[DFT-r2SCAN] ScCrC₂(101̄2) surface [P6₃/mmc], C termination above Cr: vacuum work function = 3.6 eV
[DFT-r2SCAN] magnesium oxide (MgO), oxygen–magnesium divacancy: E(0/+) - E_VBM = -0.05 eV, acceptor ionization energy (−/0) = 3.00 eV, E(2−/−) - E_VBM = 4.33 eV